First-principles data

Within LDA on r²SCAN+rVV10 geometries, a free-standing (0001)-cut membrane of corundum-structured Al₂O₃ (R3̄c) comprising 7 cationic layers (indexed on a 4.8 × 4.8 × 13.0 Å cell, 2×2 cell, bare, doped with 1 Sc for Al per 78 Å² cell, dopants in the outermost cation layer) (remark: the same calculation in r2SCAN+rVV10 missed its lab check) is found to have a segregation energy from the film's middle (negative if favorable) of -0.565 eV per Sc.